A boron-on-silicon substitution (site 2 of 2) in GeN4Si2 (space group Cc) (1/8 substitution) was studied in DFT-PBE, where its net spin moment of the cell equals 1 μB and its largest spin moment on one atom equals 0.140 μB.
A bismuth-on-tellurium substitution (next to 1 Cd and 3 Hg) in CdHg2Te3 (space group P3m1) (1/12 substitution) was studied in DFT-PBE (remark: doubtful), where its net spin moment of the cell equals 0.380 μB and its largest spin moment on one atom equals 0.139 μB.
Bi substituting for Pb (site 2 of 2) in Pb2SnI6 (space group P3m1) (1 in 8) was studied in PBE+D3(BJ) (remark: doubtful: the moment doesn't fit the electron count, so bands are partly filled on this k-mesh), where its net spin moment of the cell equals 0.653 μB and its largest spin moment on one atom equals 0.192 μB.
A copper-on-zinc substitution in AlO4ScZn (space group R3m) (biaxially strained by -3% in the ordered crystal's own (0001) plane, 1 out of 4) was studied in DFT-PBE, where its net spin moment of the cell equals 1 μB and its largest spin moment on one atom equals 0.579 μB.